First-principles data

Q: What does hybrid DFT (HSE06) give for C on O's site next to C on O's site in monoclinic ZrO2 [P21/c] (charge +1, spin 1/2, on the O site with 3 Zr at a mean 2.09 Å and the O site with 3 Zr at a mean 2.09 Å, about C1 symmetry, nucleus: Zr with 6 O at 2.04 to 2.29 Å and 1 C at 2.36 Å, 3.27 Å from the atom with the most spin) (remark: hardly checked against measurements for such a metal; much of the isotropic part may be the PAW potential's error; the isotropic part is numerically unsure by about 3 MHz; the orbital term is left out, and may be large; the isotropic part lacks core polarization)?
A: The a_iso(⁹¹Zr) is -24.2 MHz.